vdW-DF2 predicts that the neutral He interstitial in trigonal TlMnAlF6 (#149) (27-atom supercell, elemental reference states) (remark: doubtful: it includes the strain energy of another functional's geometry) has a defect formation enthalpy ΔHf of 0.05 eV.
r²SCAN predicts that the neutral Si self-interstitial in monoclinic Ge9Si5 (#8) (Si-rich limit, 42-atom supercell) has a defect formation enthalpy ΔHf of 4.56 eV.
GGA-PBEsol predicts that neutral antisite Zr on the Pt sublattice in hexagonal ZrPtGa (#194) (36-atom supercell, elemental reference states) (remark: doubtful) has a defect formation enthalpy ΔHf of 2.18 eV.
GGA-PBEsol predicts that neutral antisite Pb on the S sublattice (next to 6 Pb) in rhombohedral PbSnS2 (#166) (32-atom supercell, elemental reference states) has a defect formation enthalpy ΔHf of 3.14 eV.
MS1 predicts that a neutral Si vacancy (site 4 of 4) in orthorhombic GeSi2 (#38) (Ge-rich limit, 36-atom supercell) (remark: doubtful: it includes the strain energy of another functional's geometry) has a defect formation enthalpy ΔHf of 3.53 eV.
HSE predicts that a neutral F interstitial in NiRhF6 (P312) (24-atom cell, from the pure elements) (remark: doubtful: it includes the strain energy of another functional's geometry) has a defect formation enthalpy ΔHf of 2.32 eV.
HSE predicts that a neutral Y vacancy in orthorhombic YTaO4 (#31) (24-atom supercell, elemental reference states) has a defect formation enthalpy ΔHf of 13.23 eV.
r2SCAN+rVV10 gives a neutral Al vacancy (site 1 of 2) in tetragonal ordered Ga0.25Al0.75N (#115) (32-atom supercell, elemental reference states) a defect formation enthalpy ΔHf of 9.76 eV.
r²SCAN predicts that neutral antisite Ir on the Cu sublattice in cubic MgIrCuAl (#216) (32-atom supercell, elemental reference states) (remark: doubtful) has a defect formation enthalpy ΔHf of -1.17 eV.
HSE gives a neutral In vacancy (site 5 of 8) in monoclinic In8N7As (#6) (32-atom supercell, elemental reference states) (remark: doubtful: it includes the strain energy of another functional's geometry) a defect formation enthalpy ΔHf of 4.65 eV.
PET-OMat-S (machine-learned potential) predicts that neutral antisite Ga on the Ir sublattice (4-fold site) in tetragonal Ca2Ir3ZnGa4 (#115) (30-atom supercell, elemental reference states) has a defect formation enthalpy ΔHf of 0.33 eV.
GGA-PBEsol gives a neutral Ge vacancy in tetragonal Mg2AgGeTe4 (#121) (32-atom supercell, elemental reference states) a defect formation enthalpy ΔHf of 0.55 eV.
GGA-PBEsol gives a neutral Al vacancy (next to 8 Al, 2 Mo and 2 Ta) in monoclinic TaMoCuAl8 (#8) (33-atom supercell, elemental reference states) a defect formation enthalpy ΔHf of 2.05 eV.
HSE predicts that a neutral S vacancy (next to 2 Cd and 4 Pb) in monoclinic Pb6CdSnS8 (#10) (32-atom supercell, elemental reference states) (remark: doubtful: it includes the strain energy of another functional's geometry) has a defect formation enthalpy ΔHf of 2.33 eV.
MACE-MPA-0 (machine-learned potential) predicts that neutral antisite Sc on the Pd sublattice in rhombohedral Sc4RhPt2Pd (#166) (32-atom supercell, elemental reference states) has a defect formation enthalpy ΔHf of 1.98 eV.
r2SCAN+SOC gives neutral antisite Al on the In sublattice in monoclinic ordered In0.25Al0.75N (#4) (32-atom supercell, elemental reference states) (remark: doubtful: it includes the strain energy of another functional's geometry) a defect formation enthalpy ΔHf of -3.00 eV.
PET-MAD-S 1.6 (machine-learned potential) predicts that a neutral Nb vacancy (site 2 of 2) in orthorhombic ordered Hf0.5Ti0.5NbO4 (#25) (24-atom supercell, elemental reference states) has a defect formation enthalpy ΔHf of 4.80 eV.
GGA-PBEsol gives neutral antisite Al on the Sc sublattice in tetragonal YSc2Al (#123) (32-atom supercell, elemental reference states) a defect formation enthalpy ΔHf of -0.42 eV.
vdW-DF2 predicts that the neutral B interstitial in trigonal Ti3ZnCN (#164) (48-atom supercell, elemental reference states) (remark: doubtful: it includes the strain energy of another functional's geometry) has a defect formation enthalpy ΔHf of 0.21 eV.
PET-OMat-S (machine-learned potential) gives a neutral Ru vacancy (site 2 of 3) in Ru5CoAl6 (P4/mmm) (24-atom cell, from the pure elements) a defect formation enthalpy ΔHf of 1.25 eV.
r²SCAN gives the neutral Mn self-interstitial in orthorhombic MgMnSn4 (#69) (24-atom supercell, elemental reference states) a defect formation enthalpy ΔHf of 0.57 eV.
GGA-PBEsol predicts that a neutral Cu vacancy in hexagonal KCuS (#194) (24-atom supercell, elemental reference states) has a defect formation enthalpy ΔHf of 0.11 eV.
GAM predicts that a neutral Ac vacancy in a sheet of AcPtI (24-atom supercell, elemental reference states) (remark: doubtful: it includes the strain energy of another functional's geometry) has a defect formation enthalpy ΔHf of 2.25 eV.
AM05 gives a neutral Mg vacancy in MgPb3S3Se (P1) (32-atom cell, from the pure elements) (remark: doubtful: it includes the strain energy of another functional's geometry) a defect formation enthalpy ΔHf of 3.87 eV.